Simulation summary

Within ωB97M-V//ωB97X-D3(BJ), the gas-phase ion-pair formation e⁻ + AcOMe → CH3CO⁺ + OCH3⁻ + e⁻ (parent molecule: methyl acetate) (remark: not checked against measurements) is found to have a thermodynamic threshold (T = 0 K) of 9.66 eV.
the electron-induced dipolar dissociation of gaseous ZrCl(NH2)3 into ZrCl(NH2)2⁺ and NH2⁻ was studied in ωB97M-V//ωB97X-D3(BJ) (remark: not checked against measurements), where its thermodynamic threshold (T = 0 K) equals 10.02 eV.